{"formula": "C6H14O5", "sg": "C2", "case": "at 3 GPa", "xc": "DSH", "computed band gap E_g [eV]": 10.07}
{"formula": "ordered Hf0.25Ti0.75O2", "sg": "Cm", "case": "+2% biaxial strain parallel to (100), zero out-of-plane strain", "xc": "DFT-r2SCAN", "computed band gap E_g [eV]": 2.68}
{"formula": "VNi5", "sg": "Cmmm", "case": "-1.5% uniaxial strain along [001]", "xc": "AM05", "computed band gap E_g [eV]": 0.00}
{"formula": "C4H5IN2O", "sg": "P-1", "case": "-4.5% equibiaxial strain in (010)", "xc": "HISS+SOC", "computed band gap E_g [eV]": 5.16}